{"formula": "Lu2O2S (lutetium oxysulphide)", "sg": "P-3m1", "xc": "r²SCAN + spin-orbit coupling", "valence-band spin splitting [meV]": 0.00, "valence-band spin-splitting coefficient α [eV Å]": 0.00, "spin splitting of the conduction band [meV]": 0.00, "CB spin-splitting coefficient α [eV Å]": 0.00}
{"formula": "AuPt2Sr8", "sg": "C2/m", "xc": "r2SCAN", "avg. Bader charge (Sr) [e]": 0.97, "avg. Bader charge (Pt) [e]": -2.66, "avg. Bader charge (Au) [e]": -2.41}
{"formula": "CaRuIn5", "sg": "P4/mmm", "xc": "r2SCAN", "small-sphere absorption in water over the 400–700 nm range [μm²/μm³]": 13, "small-sphere absorption in water over the 700–1350 nm range [μm²/μm³]": 4.6}
{"formula": "C16H11BrN2O3", "sg": "P-1", "xc": "r²SCAN+rVV10", "E above hull [meV/atom]": 383, "atomisation energy per atom [eV atom⁻¹]": 5.15, "crystal density [g cm⁻³]": 1.79}
{"formula": "Ca7Ge3N2", "sg": "Cmmm", "xc": "r2SCAN", "DOS at the Fermi level [per eV per atom]": 0.16}
{"formula": "GdKSe4", "sg": "P4/nbm", "xc": "r²SCAN+rVV10", "mean atoms-in-molecules (AIM) basin volume for K [Å³]": 21.4, "mean atoms-in-molecules (AIM) basin volume for Gd [Å³]": 17.0, "mean atoms-in-molecules (AIM) basin volume for Se [Å³]": 30.5}
{"formula": "CoCuHfIn", "sg": "F-43m", "xc": "r2SCAN", "bare plasma frequency ωpl [eV]": 2.26, "RMS Fermi velocity [×10⁵ m/s]": 3.23, "ρ0λ product [×10⁻¹⁶ Ω m²]": 33.5}
{"formula": "C10H11ClCuN4O", "sg": "P-1", "xc": "r²SCAN+rVV10", "absolute value of eQV_zz/h at the oxygen nucleus [MHz]": 12.8, "position of the highest-frequency peak in the oxygen NQR spectrum [MHz]": 3.54, "principal component of the electric field gradient at the chlorine site [×10²¹ V/m²]": 9.86, "quadrupole asymmetry parameter for chlorine": 0.35, "absolute value of eQV_zz/h at the chlorine nucleus [MHz]": 19.5, "position of the highest-frequency peak in the chlorine NQR spectrum [MHz]": 9.93}
{"formula": "PtSnY", "sg": "P-62m", "xc": "r2SCAN", "C11 [GPa]": 202, "C12 [GPa]": 75.0, "C13 [GPa]": 88.1, "C33 [GPa]": 166, "C44 [GPa]": 66.6}
{"formula": "CaMg4Si3", "sg": "P4/mmm", "xc": "r2SCAN", "reflectivity for light of wavelength 450 nm [%]": 53, "reflectivity for light of wavelength 550 nm [%]": 50, "reflectivity for light of wavelength 633 nm [%]": 47, "reflectivity for light of wavelength 650 nm [%]": 46}
{"formula": "Mg6ZnSb", "sg": "Amm2", "xc": "r2SCAN", "CIELAB lightness L*": 91, "a* coordinate in CIELAB color space": -1, "CIE b*": -1, "CIELAB chroma C*": 2}
{"formula": "Al2Cu4Zn3", "sg": "P-3m1", "xc": "r2SCAN", "average interband ε₂ between 800 and 2500 nm": 6.3}
{"formula": "FeIr2Pt", "sg": "P2/m", "xc": "r2SCAN", "volume per atom [Å³/atom]": 14}
{"formula": "Rb2PdBr3Cl", "sg": "Amm2", "xc": "r²SCAN+rVV10", "absolute value of eQV_zz/h at the chlorine nucleus [MHz]": 32.7, "position of the highest-frequency peak in the chlorine NQR spectrum [MHz]": 16.4}
{"formula": "Cl6InNaZn2", "sg": "C2/c", "xc": "r²SCAN+rVV10", "volume per atom [Å³/atom]": 27}
{"formula": "As2Cs2SrYb", "sg": "P-4m2", "xc": "r²SCAN+rVV10", "E above hull [meV/atom]": 30, "atomisation energy per atom [eV atom⁻¹]": 2.98, "crystal density [g cm⁻³]": 4.92, "formation energy with SOC [eV atom⁻¹]": -0.995}
{"formula": "Au3SeTe4Y8", "sg": "R-3m", "xc": "r²SCAN+rVV10", "Y 4d electron count per atom (filled states)": 2.1, "band center ε_4d − EF of occupied Y states [eV]": -2.71, "Au 5d electron count per atom (filled states)": 9.5, "band center ε_5d − EF of occupied Au states [eV]": -5.29, "Te 5s electron count per atom (filled states)": 1.6, "band center ε_5s − EF of occupied Te states [eV]": -12.32}
{"formula": "Al2CuSc4Zn", "sg": "R-3m", "xc": "r2SCAN", "mean atoms-in-molecules (AIM) basin volume for Sc [Å³]": 12.3, "mean atoms-in-molecules (AIM) basin volume for Cu [Å³]": 22.8, "mean atoms-in-molecules (AIM) basin volume for Zn [Å³]": 23.0, "mean atoms-in-molecules (AIM) basin volume for Al [Å³]": 27.2}
{"formula": "Li4S8ThY3", "sg": "R-3m", "xc": "r2SCAN", "formation energy per atom [eV atom⁻¹]": -2.0}
{"formula": "CuIr4Rh5", "sg": "P4/mmm", "xc": "r2SCAN", "Rh 4d projected DOS at the Fermi level (states/eV per Rh atom)": 1.07, "Ir 5d projected DOS at the Fermi level (states/eV per Ir atom)": 1.06, "Cu 3d projected DOS at the Fermi level (states/eV per Cu atom)": 0.32}
{"formula": "Gd3O3Sb", "sg": "C2/m", "xc": "r2SCAN", "effective mass mn* for electrons 11° away from the c axis [m_0]": 1.4, "effective mass of electrons along the crystallographic b axis [m_0]": 3.9, "CB effective mass me* at 11° from the a* direction [m_0]": 4.7}
{"formula": "S4Sc2Ti", "sg": "C2/m", "xc": "r2SCAN", "absolute value of eQV_zz/h at the titanium nucleus [MHz]": 25.2, "position of the highest-frequency peak in the titanium NQR spectrum [MHz]": 5.25}
{"formula": "AuIrPtZn3Zr3", "sg": "P-6", "xc": "r2SCAN", "imaginary dielectric function ε2 (interband only) at 0.5 eV": 115, "imaginary dielectric function ε2 (interband only) at 0.75 eV": 47, "imaginary dielectric function ε2 (interband only) at 1 eV": 22, "imaginary dielectric function ε2 (interband only) at 1.25 eV": 19, "imaginary dielectric function ε2 (interband only) at 1.5 eV": 18, "imaginary dielectric function ε2 (interband only) at 2 eV": 25}
{"formula": "Fe2K3Se4", "sg": "Pnma", "xc": "r²SCAN+rVV10", "E above hull [meV/atom]": 0.0, "atomisation energy per atom [eV atom⁻¹]": 3.62, "crystal density [g cm⁻³]": 3.67}
{"formula": "Co4Ge6Zn", "sg": "I-42m", "xc": "r2SCAN", "DOS at the Fermi level [per eV per atom]": 0.23}
{"formula": "CsSeTe2", "sg": "P-1", "xc": "r²SCAN+rVV10", "formation energy per atom [eV atom⁻¹]": -0.6}
{"formula": "Co2TaZr", "sg": "Amm2", "xc": "r2SCAN", "avg. Bader charge (Zr) [e]": 1.44, "avg. Bader charge (Ta) [e]": 0.96, "avg. Bader charge (Co) [e]": -1.20}
{"formula": "AlCo2Sn3Y2", "sg": "Cm", "xc": "r2SCAN", "volume per atom [Å³/atom]": 20}
{"formula": "Hf2N2O", "sg": "P1", "xc": "r2SCAN", "electron effective mass at 20° from [101] [m_0]": 0.59, "electron effective mass at 16° from [11−1] [m_0]": 0.67, "effective electron mass m*e (∥ [011]) [m_0]": 0.69}
{"formula": "Mn3Sn", "sg": "Pmmn", "xc": "r2SCAN", "density of states at the Fermi energy including spin-orbit interaction [per eV per atom]": 0.71}
{"formula": "MoTiZn2", "sg": "P4/mmm", "xc": "r2SCAN", "reflectivity for light of wavelength 450 nm [%]": 57, "reflectivity for light of wavelength 550 nm [%]": 56, "reflectivity for light of wavelength 633 nm [%]": 55, "reflectivity for light of wavelength 650 nm [%]": 55}
{"formula": "Ir4Nb3V", "sg": "P2/m", "xc": "r2SCAN", "shear modulus μ [GPa]": 112, "modulus of elasticity in tension [GPa]": 294, "transverse contraction ratio": 0.32, "crystal density [g cm⁻³]": 14.8, "bulk modulus (K) [GPa]": 270, "Ranganathan–Ostoja-Starzewski anisotropy index": 0.79}